Simulation summary

At the r2SCAN level, an In atom (bonded to 6 O; 3.66 Å from the defect) at interstitial H (charge -1; as H on metal; nearest metals Zn at 1.6 Å, Zn at 1.7 Å, Ga at 2.5 Å, Ga at 2.8 Å and In at 3.5 Å) in amorphous-phase InGaZnO4 (remark: not checked against measurements; a learned potential made the glass; usually not the lowest form at this charge; includes a lasting rearrangement of the glass; without the cell's charged background, about 0.2 eV higher per unit of positive charge; with the core hole its sign may differ) shows an In 1s binding energy shift in the initial-state approximation, relative to the In mean in the pristine film of 0.29 eV and an initial-state In 1s core-level shift (CLS) from the same atom's binding energy in the pristine structure of -0.43 eV.